Computed values

Calculations on the reaction CH3NCH2* → CH2NCH2* + H* on Si-terminated NiSi2(111) with rev-vdW-DF2 yield a C-H separation at the saddle point for the dissociating bond of 1.77 angstrom, a ν‡ (magnitude of the imaginary frequency, fixed slab) of 460 cm-1, a q_Bader(ads) at the TS of -1.36 e and an E_ZPE(TS) − E_ZPE(IS) of -0.14 eV. With rev-vdW-DF2, we obtain for CH₃NCH(ads) → CH₃NC(ads) + H(ads) on CoSi(100) with mixed Co/Si termination a C-H separation at the saddle point for the dissociating bond of 1.50 angstrom, a ν‡ (magnitude of the imaginary frequency, fixed slab) of 510 cm-1, a q_Bader(ads) at the TS of -0.12 e and an E_ZPE(TS) − E_ZPE(IS) of -0.16 eV. Calculations on cyclo[C(CH₂CH₃)(O)CHCHCHCH]* → cyclo[C(CH₂CH₃)(O)CCHCHCH]* + H* on Ru(101̄5) with rev-vdW-DF2 yield a C-H separation at the saddle point for the dissociating bond of 1.53 angstrom, a ν‡ (magnitude of the imaginary frequency, fixed slab) of 957 cm-1, a q_Bader(ads) at the TS of -1.09 e and an E_ZPE(TS) − E_ZPE(IS) of -0.19 eV. Calculations on the elementary step Mo(CH₂CHCHCH₂)* + * → Mo(CH₂CHCHCH)* + H* on Mo(110) with rev-vdW-DF2 yield a C-H separation at the saddle point for the dissociating bond of 1.66 angstrom, a ν‡ (magnitude of the imaginary frequency, fixed slab) of 887 cm-1, a q_Bader(ads) at the TS of -1.21 e and an E_ZPE(TS) − E_ZPE(IS) of -0.12 eV. With rev-vdW-DF2, we obtain for the reaction HCO* → CO* + H* on Al/Co-terminated CoAl(110) (remark: the saddle is mainly another motion than the bond's breaking) a C-H separation at the saddle point for the dissociating bond of 1.15 angstrom, a ν‡ (magnitude of the imaginary frequency, fixed slab) of 476 cm-1, a q_Bader(ads) at the TS of -1.01 e and an E_ZPE(TS) − E_ZPE(IS) of -0.08 eV. With rev-vdW-DF2, we obtain for the reaction dmap* → CH3N(CH3)CHCH(CH3)O* + H* on Ni/Si-terminated NiSi(111) (dmap: 1-dimethylamino-2-propoxide) a C-H separation at the saddle point for the dissociating bond of 1.64 angstrom, a ν‡ (magnitude of the imaginary frequency, fixed slab) of 896 cm-1, a q_Bader(ads) at the TS of -1.06 e and an E_ZPE(TS) − E_ZPE(IS) of -0.17 eV. With rev-vdW-DF2, we obtain for the reaction cyclo[CH2CH2CH2CHCH]* → cyclo[CH2CH2CHCHCH]* + H* on N-terminated ε-TaN(10-11) a C-H separation at the saddle point for the dissociating bond of 1.74 angstrom, a ν‡ (magnitude of the imaginary frequency, fixed slab) of 926 cm-1, a q_Bader(ads) at the TS of -1.05 e and an E_ZPE(TS) − E_ZPE(IS) of -0.15 eV. With rev-vdW-DF2, we obtain for the reaction HCOOH* → COOH* + H* on Rh(111) (remark: the saddle is mainly another motion than the bond's breaking) a C-H separation at the saddle point for the dissociating bond of 1.15 angstrom, a ν‡ (magnitude of the imaginary frequency, fixed slab) of 145 cm-1, a q_Bader(ads) at the TS of -0.20 e and an E_ZPE(TS) − E_ZPE(IS) of -0.06 eV. Calculations on the surface reaction CH₃NCH₂_ads → CH₂NCH₂_ads + H_ads on tetragonal MoSi₂(110) terminated by both Mo and Si atoms with rev-vdW-DF2 yield a C-H separation at the saddle point for the dissociating bond of 1.70 angstrom, a ν‡ (magnitude of the imaginary frequency, fixed slab) of 791 cm-1, a q_Bader(ads) at the TS of -1.43 e and an E_ZPE(TS) − E_ZPE(IS) of -0.16 eV. With rev-vdW-DF2, we obtain for the reaction CH3C(CH3)N* + O* → CH3C(CH2)N* + OH* on Co(0001) a C-H separation at the saddle point for the dissociating bond of 1.50 angstrom, a hydrogen-oxygen distance in the activated complex (bond being formed) of 1.16 angstrom, a ν‡ (magnitude of the imaginary frequency, fixed slab) of 1177 cm-1, a q_Bader(ads) at the TS of -1.33 e and an E_ZPE(TS) − E_ZPE(IS) of -0.14 eV. Calculations on the reaction CHCH(CH)O* → CHCH(C)O* + H* on Ir(211) with rev-vdW-DF2 yield a C-H separation at the saddle point for the dissociating bond of 1.51 angstrom, a ν‡ (magnitude of the imaginary frequency, fixed slab) of 788 cm-1, a q_Bader(ads) at the TS of -0.83 e and an E_ZPE(TS) − E_ZPE(IS) of -0.16 eV. With rev-vdW-DF2, we obtain for CH₃CCH* ⟶ CH₂CCH* + H* at the Si-terminated (011) facet of IrSi (lattice constants b < a < c) a C-H separation at the saddle point for the dissociating bond of 1.65 angstrom, a ν‡ (magnitude of the imaginary frequency, fixed slab) of 688 cm-1, a q_Bader(ads) at the TS of -1.27 e and an E_ZPE(TS) − E_ZPE(IS) of -0.17 eV. Calculations on the cyclo[CCHCHCHCH](a) → cyclo[CCCHCHCH](a) + H(a) step on a NbSi₂(101̄2) slab with Si termination with rev-vdW-DF2 yield a C-H separation at the saddle point for the dissociating bond of 1.56 angstrom, a ν‡ (magnitude of the imaginary frequency, fixed slab) of 828 cm-1, a q_Bader(ads) at the TS of -2.05 e and an E_ZPE(TS) − E_ZPE(IS) of -0.23 eV. With rev-vdW-DF2, we obtain for the reaction CH2CCHC(CH2)O* → CH2C(O)CHCCH* + H* on Sc/Si-terminated ScSi(010) (axes c < a < b) a C-H separation at the saddle point for the dissociating bond of 1.57 angstrom, a ν‡ (magnitude of the imaginary frequency, fixed slab) of 953 cm-1, a q_Bader(ads) at the TS of -2.99 e and an E_ZPE(TS) − E_ZPE(IS) of -0.14 eV. With rev-vdW-DF2, we obtain for dissociation of adsorbed CH₃CH₂CH₂CH₃ into CH₃CH₂CH₂CH₂* and H* on Al-terminated RuAl(100) a C-H separation at the saddle point for the dissociating bond of 1.53 angstrom, a ν‡ (magnitude of the imaginary frequency, fixed slab) of 1339 cm-1, a q_Bader(ads) at the TS of -0.68 e and an E_ZPE(TS) − E_ZPE(IS) of -0.18 eV. With rev-vdW-DF2, we obtain for the reaction (CH3)3CN* → CH3C(CH2)(CH3)N* + H* on Si-terminated tetragonal WSi2(112) a C-H separation at the saddle point for the dissociating bond of 1.95 angstrom, a ν‡ (magnitude of the imaginary frequency, fixed slab) of 758 cm-1, a q_Bader(ads) at the TS of -1.93 e and an E_ZPE(TS) − E_ZPE(IS) of -0.20 eV.